formula, space group, method, result
orthorhombic BaCuMg2Se4, "Cmcm, no. 63", DFT-r2SCAN, elastic constant (C44) 15.2 GPa; elastic constant (C55) 20.0 GPa; elastic constant (C66) 32.1 GPa
hexagonal Ba3Fe2RuO9, "P63mc, no. 186", r²SCAN+U, elastic constant (C11) 221 GPa; elastic constant (C12) 87.7 GPa; elastic constant (C13) 68.4 GPa; elastic constant (C33) 247 GPa; elastic constant (C44) 44.0 GPa
monoclinic K3VO(CO3)(O2)2, "Cm, no. 8", DFT-r2SCAN, elastic constant (C44) 19.1 GPa; elastic constant (C55) 18.7 GPa; elastic constant (C66) 8.6 GPa; elastic constant (C15) 3.6 GPa; elastic constant (C25) 0.8 GPa; elastic constant (C35) 0.7 GPa
triclinic C9H9N3O2, "P-1, no. 2", r²SCAN+rVV10, elastic constant (C11) 28.1 GPa; elastic constant (C12) 5.9 GPa; elastic constant (C13) 10.1 GPa; elastic constant (C22) 21.1 GPa; elastic constant (C23) 5.1 GPa; elastic constant (C33) 54.4 GPa
cubic La17Al4Si9N33, "F-43m, no. 216", DFT-r2SCAN, elastic constant (C11) 233 GPa; elastic constant (C12) 103 GPa; elastic constant (C44) 67.4 GPa
TiIrCuGa, F-43m, DFT-r2SCAN, elastic constant (C11) 213 GPa; elastic constant (C12) 188 GPa; elastic constant (C44) 90.7 GPa
triclinic Fe9Ti7O24, "P1, no. 1", r²SCAN+U, elastic constant (C24) -8.4 GPa; elastic constant (C25) -3.5 GPa; elastic constant (C26) 13.5 GPa; elastic constant (C34) -24.6 GPa; elastic constant (C35) 8.3 GPa; elastic constant (C36) 2.5 GPa
orthorhombic MnRu5Al6, "Cmmm, no. 65", DFT-r2SCAN, elastic constant (C44) 133 GPa; elastic constant (C55) 136 GPa; elastic constant (C66) 101 GPa